First-principles data

* gaseous CH2FCHF2, name: 1,1,2-trifluoroethane: ωB97X-D3(BJ) minimum Hirshfeld atomic charge q(F) -0.11 e, highest Hirshfeld charge on any F atom -0.10 e, Hirshfeld charge of the CH2 group 0.13 e, Hirshfeld charge of the CH group 0.17 e
* gaseous CF3OH⁻, doublet, in loosely held pieces, anion of: trifluoromethanol: ωB97X-D3(BJ) minimum Hirshfeld atomic charge q(F) -0.35 e, highest Hirshfeld charge on any F atom -0.21 e, net atomic charge of carbon in the Hirshfeld scheme 0.01 e, minimum F atomic spin population (Hirshfeld) 0.00, highest fluorine atomic spin population (Hirshfeld) 0.10, Hirshfeld spin density on C 0.60
* gaseous C2F5COF⁻, doublet, anion of: pentafluoropropionyl fluoride: ωB97X-D3(BJ) minimum Hirshfeld atomic charge q(F) -0.21 e, highest Hirshfeld charge on any F atom -0.08 e, minimum Hirshfeld atomic charge q(C) -0.09 e, highest Hirshfeld charge on any C atom 0.17 e, net atomic charge of oxygen in the Hirshfeld scheme -0.41 e, minimum F atomic spin population (Hirshfeld) 0.00
* gaseous CF3CF=CHF⁺, doublet, cation of: (Z)-1,2,3,3,3-pentafluoropropene: ωB97X-D3(BJ) minimum Hirshfeld atomic charge q(F) -0.01 e, highest Hirshfeld charge on any F atom 0.10 e, Hirshfeld charge of the CH group 0.40 e, lowest partial atomic charge (Hirshfeld) of any carbon not bound to hydrogen 0.19 e, highest Hirshfeld net atomic charge on one carbon with no bonded hydrogen neighbours 0.25 e, minimum F atomic spin population (Hirshfeld) 0.01